DFT results

IrCuIn2 (space group P4/mmm)
functional: DFT (PBEsol)
remark: doubtful: the cell is unstable against strain in DFT
C11: 116.6 GPa
C12: 162.0 GPa
C13: 134.0 GPa
C33: 191.5 GPa
C44: 63.82 GPa

NbW3 (space group Pm-3m)
functional: PET-MAD-S 1.6 (machine-learned potential)
remark: doubtful: the cell is unstable against strain in DFT
C11: 78.94 GPa
C12: 281.5 GPa
C44: -54.57 GPa

Ti2PtAl (space group P4/mmm)
functional: MACE-MPA-0 (machine-learned potential)
remark: doubtful: the cell is unstable against strain in DFT
C11: 116.7 GPa
C12: 148.3 GPa
C13: 107.6 GPa
C33: 202.3 GPa
C44: 62.75 GPa

TiCoCu2 (space group P4mm)
functional: EAM (force field)
remark: doubtful: it relaxed to a cell whose proportions differ from the given one's by over 8%
C11: 111.1 GPa
C12: 118.7 GPa
C13: 102.7 GPa
C33: 125.2 GPa
C44: 81.18 GPa